Simulation summary

triclinic C28H20Br2HgN8O2 (P-1)
functional: r2SCAN+rVV10
energy separation ΔE to the next valence band: 0.02 eV

cubic K2NaRhF6 (Fm-3m)
functional: r2SCAN meta-GGA
energy separation ΔE to the next valence band: 0.00 eV

NaTiO(AsO4) (P21/c)
functional: r2SCAN meta-GGA
energy separation ΔE to the next valence band: 0.00 eV

monoclinic Mg3ZrTi2N6 (C2/m)
functional: r2SCAN meta-GGA
energy separation ΔE to the next valence band: 0.00 eV